{"formula": "clean molybdenum (110) surface", "case": "reaction [C4H9S]* + Mo(NMe2)4 → NMe2* + [C4H9S]Mo(NMe2)3 (Mo(NMe2)4 = tetrakis(dimethylamido)molybdenum) at a full inhibitor layer of butanethiol (bound by BuSH → C4H9S* + ½ H2; 5.9 per nm²), supercell area of 1.54 nm²", "xc": "rev-vdW-DF2//r2SCAN+rVV10", "remark": "not checked against measurements; an inhibitor lifts off the surface, over an unknown barrier; from a constrained structure, not a true saddle", "TS energy relative to separated reactants [eV]": 6.84, "activation energy from the adsorbed state [eV]": 7.25}
{"formula": "a-InGaZnO4 cooled at a rate of 270 × 10¹² K/s", "case": "hydroxyl's O at an O vacancy holding two H (charge +2)", "xc": "HSE06 on r2SCAN geometries", "remark": "such values missed their lab check; a learned potential made the glass; some sites include a lasting rearrangement of the glass", "average magnitude of C_Q = e²qQ/h for ¹⁷O across 8 sites [MHz]": 5.42, "lowest absolute value of C_Q(¹⁷O) across 8 sites [MHz]": 4.13, "maximum magnitude of the ¹⁷O quadrupolar coupling constant C_Q over 8 sites [MHz]": 6.23, "1σ dispersion in the magnitude of C_Q (e²qQ/h) for ¹⁷O over 8 sites [MHz]": 0.77}
{"formula": "gaseous P(OEt)3", "case": "name: triethoxyphosphine", "xc": "binary-encounter-Bethe (BEB) theory on Hartree-Fock orbitals with an ωB97M-V threshold", "remark": "not checked against measurements", "rate coefficient for ionization by electron impact (Maxwell–Boltzmann distribution, k_BT_e = 2 eV) [m³/s]": 3.6e-16, "rate coefficient for ionization by electron impact (Maxwell–Boltzmann distribution, k_BT_e = 3 eV) [m³/s]": 3.1e-15, "rate coefficient for ionization by electron impact (Maxwell–Boltzmann distribution, k_BT_e = 5 eV) [m³/s]": 2.3e-14, "rate coefficient for ionization by electron impact (Maxwell–Boltzmann distribution, k_BT_e = 10 eV) [m³/s]": 1.3e-13}
{"formula": "hydroxylated monoclinic HfO2(-111) surface (2.3 terminal OH/nm², 2.3 bridging OH/nm²)", "case": "surface O atom (bonded to 3 Hf, and to Mo of the adsorbate; 1.3 Å below the adsorbate-free surface's top heavy atom) beside the adsorbed product of the step O-H* + Mo(NtBu)2(NMe2)2 → O-Mo(NtBu)2(NMe2)* + HNMe2, 0.76 nm⁻² coverage", "xc": "r2SCAN ΔSCF on r2SCAN+rVV10 geometries", "remark": "its lab check passed, but had no case like this; the product may have lower forms", "O 1s XPS binding energy referred to the vacuum level of the surface before adsorption and calibrated to a single measured peak [eV]": 535.04, "O 1s CLS relative to the substrate component [eV]": -0.17, "initial-state O 1s chemical shift referenced to the substrate signal [eV]": -0.07, "final-state term of ΔEB(O 1s) relative to the substrate peak [eV]": -0.10}
{"formula": "cyclo[CH(SiH2)CHCHCHCH] adsorbed on Co/Si-terminated CoSi(100)", "xc": "rev-vdW-DF2", "remark": "this method missed its lab check", "ΔE_form with SiH4, CH4 and H2 gases as the energy reference [eV]": 3.38}
{"formula": "c-Si", "case": "Ir_i, charge-state-specific ground-state geometry", "xc": "DD-r2SCAN", "remark": "the spin is unsure", "lowest principal elastic dipole moment at charge +1 and EF = Ev (positive sign: defect expands the lattice) [eV]": 3.4, "middle principal elastic dipole moment at charge +1, Fermi level at VBM (sign convention: positive expands the crystal) [eV]": 7.1, "largest elastic dipole eigenvalue at charge +1, Fermi energy at the valence-band maximum (positive if the lattice expands) [eV]": 14.8}
{"formula": "the fcc Cu(111) / Pmmn Cu3Al(100) junction", "case": "listed from the bottom up, matched at 4:1 surface cells, strained by up to 1.1%, close-packed rows parallel", "xc": "DFT-r2SCAN", "remark": "this method missed its lab check; an idealized interface", "Wad (Cu3Al on Cu) [J m⁻²]": 3.05}
{"formula": "3R-MoS2", "sg": "R3m, rhombohedral", "case": "N_S, Wyckoff 3a site, 3-fold coordinated by Mo, mean neighbour distance 2.40 Å", "xc": "r2SCAN+rVV10", "Bader charge on N for defect charge state q = 0 [e]": -1.12, "Bader charge on N for defect charge state q = -1 [e]": -1.17}
{"formula": "thermal ALD cycle Ni(CO)4 → purge → Al(C2H5)3 → purge for NiAl on the Al/Ni-terminated (110) surface of NiAl", "case": "doses: 10 Pa for 2 s then 100 Pa for 10 s, with 5 s purges", "xc": "a mean-field microkinetic model on r2SCAN+rVV10//rev-vdW-DF2 (worse than guessing on published processes)", "remark": "this model missed its lab check; growth from the precursor alone may be false; the model has no sink for the precursor's carbon, so any that stays limits growth; unlimited, CVD-like growth from an endless supply of gas, off the film's composition, with solid C favoured", "net areal density of Al atoms added per cycle at 100 °C [atoms/nm²]": 0.00, "net areal density of Ni atoms added per cycle at 100 °C [atoms/nm²]": 0.92}
{"formula": "Sr-substituted rutile TiO2 with interstitial hydrogen (8-f.u. supercell, 1 Sr_Ti, 2 H_i)", "case": "lowest-energy arrangement identified, zero stress, space group Cm (No. 8)", "xc": "r2SCAN+rVV10", "remark": "not checked against measurements; the rutile cell is partly reconstructed", "mean bond distance around Ti [Å]": 1.923, "shortest Ti–X bond (X = any bonded atom) [Å]": 1.807, "ECoN(Ti)": 5.2, "max. Ti displacement from ideal site [Å]": 0.53, "mean bond distance around Sr [Å]": 2.403, "shortest Sr–X bond (X = any bonded atom) [Å]": 2.335}
{"formula": "Al(NMe2)3 adsorbed on Ir(111), with a quarter layer of O in fcc hollows (2×2)", "case": "coverage 0.98 per nm², intact", "xc": "r2SCAN+rVV10", "net QTAIM charge of the adsorbate [e]": 0.95, "work function change upon adsorption [eV]": -1.76}
{"formula": "bismuth adatom on free-standing monolayer hexagonal BN", "xc": "DFT-HSE06", "remark": "lacks dispersion, which matters here; such sites, shapes and spins missed their lab check", "d(Bi–B) to the nearest neighbour at q = 0 [Å]": 4.36, "Bader charge of Bi for the defect in charge state 0 [e]": 0.02}
{"formula": "α-quartz GeO2", "sg": "P3_121, trigonal", "case": "B_Ge, charge 0, spin 1/2, about C1 symmetry, nucleus: B with 3 O at 1.37 to 1.38 Å, part of the defect, 2.53 Å from the atom with the most spin", "xc": "r2SCAN on HSE06 geometries", "remark": "in a test radical the isotropic part was over 25% off the all-electron value", "isotropic ¹¹B hyperfine coupling constant [MHz]": -0.47, "¹¹B anisotropic hyperfine constant b (A∥ = a + 2b) [MHz]": 1.22}
{"formula": "sinoite (Si2N2O)", "case": "Al_Si-H_i, charge -1, spin 1/2, about C1 symmetry, nucleus: Al with 1 O at 1.71 Å and 3 N at 1.83 to 1.84 Å, part of the defect, 3.29 Å from the atom with the most spin", "xc": "DFT-HSE06", "remark": "this charge is never the stable one; the isotropic part lacks core polarization", "²⁷Al principal hyperfine constant Aii (smallest in magnitude) [MHz]": -0.31, "aluminum-27 A-tensor principal value ranked second by magnitude [MHz]": -1.64, "largest-magnitude principal value of the ²⁷Al hyperfine tensor [MHz]": -1.80}
{"formula": "cyclo[CCCH(O)CHCHCH](ads) → CHCHCHCCCHO(ads) on Ru(10-11)", "xc": "RPBE//rev-vdW-DF2", "remark": "not checked against measurements", "ΔE of reaction with adsorbates at infinite separation [eV]": -0.80}
{"formula": "ZrO2, tetragonal, S.G. P42/nmc, cation sites 12.5% Y and 12.5% Nb", "case": "zero stress, one Zr24Y4Nb4O64 special quasirandom structure (SQS)", "xc": "r2SCAN+rVV10", "mean Born effective charge on Y atoms [e]": 4.06, "mean Born effective charge on Zr atoms [e]": 5.47, "mean Born effective charge on Nb atoms [e]": 5.97, "mean Born effective charge on O atoms [e]": -2.68}
{"formula": "gaseous SeO2Br2", "case": "name: dibromodioxoselenium", "xc": "ωB97M-V//ωB97X-D3(BJ)", "E(anion, optimized) − E(anion, neutral geometry) [eV]": -1.23}
{"formula": "monoclinic ZrO2", "case": "In_Zr, charge-state-specific ground-state geometry", "xc": "DFT-r2SCAN", "remark": "not checked against measurements", "lowest principal elastic dipole moment at charge -1 and EF = Ev (positive sign: defect expands the lattice) [eV]": 2.1, "middle principal elastic dipole moment at charge -1, Fermi level at VBM (sign convention: positive expands the crystal) [eV]": 2.3, "largest elastic dipole eigenvalue at charge -1, Fermi energy at the valence-band maximum (positive if the lattice expands) [eV]": 6.5}
{"formula": "HF-induced Si–C bond rupture in Si(OH)3-CH2SiH3 (a molecular model of SiC or SiCO) in aqueous media", "case": "no further explicit waters, etchant at 1 mol/L, associative path", "xc": "PBE0-D3(BJ)/SMD//B3LYP-D4", "remark": "this method missed its lab check", "Gibbs free energy barrier at 25 °C (largest rise from the reactants or any preceding minimum) [kJ/mol]": 151.3, "log10 of the Eyring rate constant per bond (s⁻¹) at 25 °C and 1 M etchant": -13.7}
{"formula": "amorphous SiO2 with 4.1 Si-CH3 per nm²", "case": "reaction Mo(CO)6 → MoC6O6(CH3)* (in which the surface's Si-C bond parts, with what it took from the surface in brackets), 1.45 nm² cell, gas at 10 Pa", "xc": "transition-state theory on optB88-vdW//r2SCAN+rVV10", "remark": "r2SCAN+rVV10 missed its lab check on sticking probabilities; may include the release of crowding strain; one patch of a glass that a learned potential made; the slab may have a lower form; with estimated vibrations", "log k (base 10, k in s⁻¹) for the surface reaction from the adsorbed state at 250 °C": -20.0}
{"formula": "IrCl(CO)3* + Al* → AlCl* + Ir(CO)3* on IrAl(110) (mixed Al/Ir termination)", "xc": "RPBE//rev-vdW-DF2", "remark": "this method puts whole depositions too far uphill", "ΔE of reaction with adsorbates at infinite separation [eV]": -2.17}
{"formula": "lone copper adatom at an A step on Cu(111) whose edge has germanium in every second site", "xc": "transition-state theory on PBEsol with r2SCAN+rVV10's prefactor", "remark": "the same calculation in r2SCAN+rVV10 missed its lab check on barriers; the added element's arrangement is assumed", "rate constant k(25 °C) per path for terrace hops [s⁻¹]": 7.2e+10}
{"formula": "bixbyite In2O3", "sg": "Ia-3", "case": "N on O's site, charge +3, spin 1, about C1 symmetry, nucleus: In with 5 O at 2.09 to 2.17 Å, 2.58 Å from the atom with the most spin", "xc": "r2SCAN on HSE06 geometries", "remark": "the isotropic part lacks core polarization", "A_iso(¹¹⁵In) [MHz]": -31.6, "axial hyperfine parameter b for indium-115 (with A∥ = a + 2b) [MHz]": 4.29}
{"formula": "one added water molecule (whole or as two hydroxyls) in amorphous In-Zn oxide (In:Zn = 1:3)", "case": "at a site beside a void where it rests at charge 0 as two hydroxyls, with O bonded to Zn at 1.96 Å, Zn at 2.08 Å, Zn at 2.48 Å, and O bonded to Zn at 2.07 Å, In at 2.16 Å, Zn at 2.37 Å", "xc": "HSE06 (relaxed in HSE06)", "remark": "a learned potential made the glass; not checked against measurements, and a related check on crystals missed; one site in one model", "reaction energy for dissociation of the molecule into two hydroxyls [eV]": -0.58}